First-principles data

According to GGA-PBE, In$_{2}$NAs [R3m] (-3% biaxial strain parallel to (11-20)) has an atomic volume of 21.6 Å³ per atom.
According to GGA-PBE, BiAlSe$_{3}$ [R-3c] (using the YAlSe$_{3}$ cell parameters) has a calculated E$_{g}$ of 0.00 eV.